Simulation summary

Compound, System, Method, Remark, Shortest O-Hf bond distance [Å], Maximum bond distance r_max(O–Hf) [Å]
fluorinated (-111) face of monoclinic-phase HfO2 carrying 18.3 fluorine atoms per square nanometer, "surface O atom (bonded to 3 Hf; 4.6 Å below the adsorbate-free surface's top heavy atom; one of 3 alike) beside reacted F2 (split into 2 × F (on Hf)), adsorption density 0.76 nm⁻²", r²SCAN+rVV10, "the surface is metastable, as it has a lower form; other products may be lower", 2.05, 2.11